r2SCAN gives MnSe2 [Pa-3] a mean density of states in a window of roughly ±0.4 eV centred on E_F of 0.567 states/eV per atom, a spin polarization around the Fermi energy of -11.36 % and a largest atomic spin magnetic moment of 3.275 μ_B. In experiments on MnSe2 (pyrite, Pa-3), the ordered moment is 5 μB (for Mn).
PBEsol predicts that CsCl-type AgLi [Pm3̄m] has a mean density of states in a window of roughly ±0.4 eV centred on E_F of 0.271 states/eV per atom.
PBEsol predicts that TaFe₃ [Fm3̄m] has a mean density of states in a window of roughly ±0.4 eV centred on E_F of 0.613 states/eV per atom, a spin polarization around the Fermi energy of -4.45 %, a shear modulus (VRH average) of 93.51 GPa, a Young's modulus E in the Hill approximation of 248.4 GPa, a Γ-point frequency of the computational cell's topmost phonon branch of 247.8 1/cm and a largest atomic spin magnetic moment of 2.542 μ_B.
LDA gives the Bi_Si defect in tetragonal diplatinum silicide (site fraction 1/8) a mean density of states in a window of roughly ±0.4 eV centred on E_F of 0.254 states/eV per atom.
PBEsol predicts that Sn substituting for Li in MnPd2Li [Fm-3m] (1 in 8) has a mean density of states in a window of roughly ±0.4 eV centred on E_F of 0.358 states/eV per atom, a spin polarization around the Fermi energy of -20.54 % and a largest atomic spin magnetic moment of 3.797 μ_B.
LDA gives La₂AgCuSb₄ [P4̄m2] (remark: doubtful) a mean density of states in a window of roughly ±0.4 eV centred on E_F of 0.314 states/eV per atom.
revPBE gives Bi substituting for Si in WSiC2 [P63mc] (25% Bi) a mean density of states in a window of roughly ±0.4 eV centred on E_F of 0.339 states/eV per atom.
LDA predicts that the Zr_Ti defect in TiTaSi₄ [C2] (site fraction 1/5) has a mean density of states in a window of roughly ±0.4 eV centred on E_F of 0.413 states/eV per atom.
r2SCAN predicts that the Cu_Co defect in Fe₂CoPd [P4/mmm] (Cu doping level: 25%) has a mean density of states in a window of roughly ±0.4 eV centred on E_F of 0.600 states/eV per atom, a spin polarization around the Fermi energy of -55.95 %, a net spin magnetisation per cell of 30.9 μ_B and a largest atomic spin magnetic moment of 3.142 μ_B.
r2SCAN gives Ti₂CGe MAX phase [P6₃/mmc] a mean density of states in a window of roughly ±0.4 eV centred on E_F of 0.406 states/eV per atom.
PBE gives Mo4Ge5Si3 [Pm] a mean density of states in a window of roughly ±0.4 eV centred on E_F of 0.130 states/eV per atom.
PBEsol gives W₆Re [C2/m] a mean density of states in a window of roughly ±0.4 eV centred on E_F of 0.625 states/eV per atom, a shear modulus (VRH average) of 153.9 GPa, a Young's modulus E in the Hill approximation of 399.9 GPa and a Poisson's ratio (Hill) of 0.299.